compound; space group; functional; result
AlMgLa3Te7; P6_3, No. 173; r²SCAN+rVV10; mean atomic volume 32 Å3/atom
Hf3Zr2Rh2; C2/m; r2SCAN meta-GGA; "R at λ = 450 nm 51 %; R at λ = 550 nm 54 %; R at λ = 633 nm 55 %; R at λ = 650 nm 55 %"